PbBi2Fe2TiO9 (Cmm2, #35)
functional: r²SCAN+U shifted to the HSE06 gap
refractive index for 589 nm light polarised parallel to the a-axis: 2.45
refractive index along the b axis at 589 nm: 2.47
refractive index at 589 nm for light polarized along c: 2.44

V2O2F3 (P-1, #2)
functional: r²SCAN+U shifted to the HSE06 gap
refractive index n for 589 nm light polarised at 18° to the c axis: 2.32
refractive index at 589 nm for light polarized at 36° to a: 2.58
principal refractive index at 589 nm (34° from b): 3.05